First-principles data

zinc-blende CdTe (space group F-43m), Hf on Cd's site by r²SCAN+rVV10 → r$_{min}$(Hf–Te), charge state q = +1 2.77 Å, Hf dopant offset from the lattice site at q = +1 0.06 Å
trigonal yttrium oxyfluoride, point defect Co$_{\mathrm{Y}}$, each chemical potential set to the energy per atom of the pure element by rev-vdW-DF2 with HSE06 band edges (remark: not checked against measurements) → ΔH$_f$ (E$_F$ = E$_{VBM}$ + E$_g$/2) 8.29 eV, most stable charge state with the Fermi level at midgap -1 e
hydrogen-terminated germanium (111) with one Ge-H bond per top-layer atom, etch step (*Ge)SiCl3 + HF(g) → *GeH + SiCl3F(g) (HF breaking the last Si-Ge back bond), 1.25 nm² surface cell by transition-state theory on RPBE//r²SCAN+rVV10 (remark: r2SCAN+rVV10 missed its lab check on barriers) → log10(r/s⁻¹) for barrier crossing per vacant site from the gas at 1 Torr and 25 °C -26.4, log10(r/s⁻¹) for barrier crossing per vacant site from the gas at 1 Torr and 250 °C -13.9, log10(r/s⁻¹) for barrier crossing per vacant site from the gas at 1 Torr and 600 °C -7.1
reaction Rh(CH2CHCHCH2)(Cp)* → Rh(CH2CHCCH2)(Cp)* + H* on Rh(211) precovered with 7.9 O per nm², surface cell area 1.78 nm² by rev-vdW-DF2 (remark: the surface itself rearranges; the layer rearranges into a higher form than its reference, and a lower one may exist) → C-H bond length in the transition state (breaking bond) 1.43 Å, TS imaginary mode frequency with a frozen slab (absolute value) 800 cm^-1, net Bader charge of the adsorbate at the transition state 0.37 e, zero-point energy correction to the forward activation energy -0.15 eV
w-aluminum nitride, Si$_{\mathrm{Al}}$-V$_{\mathrm{N}}$ complex, charge -3, spin 1/2, about Cs symmetry, nucleus: N with 4 Al at 1.88 to 1.93 Å, 3.8 Å from the atom with the most spin, mean of 2 alike by HSE → nitrogen-14 hyperfine interaction tensor eigenvalue closest to zero 9.51 MHz, ¹⁴N A-tensor eigenvalue of intermediate magnitude 9.58 MHz, largest-magnitude principal component of the nitrogen-14 hyperfine interaction 14.2 MHz, core polarisation term of the ¹⁴N isotropic HFCC -1.33 MHz
regular As-As bond near the Al$_2$O$_3$/As-terminated GaAs(001) interface, 1.5 Å into the GaAs from interface 2, the lower As-terminated (001) face of GaAs against Al2O3, total charge 0, reaction: As-As + H2O → As-OH + H-As by RPBE (remark: one path at one site in one model; may include a change elsewhere in the stack; more than one step, with one saddle converged; not checked against measurements) → forward energy barrier 2.44 eV, backward barrier 1.31 eV
non-crystalline TiSi$_2$O$_6$, one NO molecule, lowest-energy site in one cell, centered 2.79 Å from the nearest atom of the pristine glass, shortest contact N–Ti 2.64 Å by r²SCAN+rVV10 (remark: not checked against measurements; a learned potential made the glass; the search can miss sites where the gas takes an electron or reacts) → incorporation energy relative to the isolated gas species (negative if bound) -0.45 eV, ZPE term in the dissolution energy 0.04 eV
α-cristobalite SiO$_2$(101) surface with 4.9 single silanol groups per nm², band of the O-H stretch of weakly hydrogen-bonded OH bonded to Si (the lower in wavenumber of 2 such; 3 modes per cell) at the reacting site before the step O-H* + Si(nPr)(OMe)3 → O-Si(nPr)(OMe)2* + MeOH, cell area 1.6 nm² by GGA-PBEsol → average interatomic distance in the bonds that stretch 0.985 Å
CuCl$_2$(001) surface, reaction Cu* + 2 Cl* + CH3COOH(g) → Cu vacancy + CuCl(CH3COO)(g) + HCl(g) at a top Cu atom (originally bonded to 4 Cl), 1.67 nm² surface cell by HSE06-D3(BJ)//r²SCAN+rVV10 (remark: r2SCAN+rVV10 missed its lab check on which materials etch; a lower magnetic state may exist; its electronic state is in doubt) → overall energy of reaction per atom etched 3.68 eV
ordered Mg$_{0.25}$Zn$_{0.75}$Se (space group P$\bar{4}$3m), point defect Ag$_{\mathrm{i}}$, ordered phase of the alloy by r²SCAN with HSE06 band edges + a hydrogenic model with r²SCAN's band mass (remark: a lower state may be missing; less sure for a partly filled d or f shell; the host's gap may be too narrow) → ε(0/+) − E$_v$ 2.61 eV, E$_c$ − ε(0/+) 0.03 eV
titanium (space group P6$_3$/mmc), freestanding 1.78 nm (10$\bar{1}$1) film, 16 atomic layers, both surfaces Ti-terminated and cleaved 0.37 Å above the next layer, T = 300 K, transport along [1$\bar{2}$10] by RPBE on rescaled r²SCAN geometries (remark: not checked against measurements; functionals differ widely on its moments) → ballistic conductance normalised to width 12.3 G₀/nm, G$_{ballistic}$/A 0.530 ×10¹⁵ S/m², ballistic conductance per unit area relative to bulk 0.855, ratio of electrical conductivity to that of the bulk for a common constant relaxation time 0.711, ratio of majority-spin to total ballistic conductance 50 %
reaction Si(CH3)2(OCH(CH2N(CH3)2)(CH3))* → dmap* + Si(CH3)2* on Ni(111), dmap: 1-dimethylamino-2-propoxide by r²SCAN+rVV10//rev-vdW-DF2 (remark: not checked against measurements) → energy of reaction with all species adsorbed separately 0.01 eV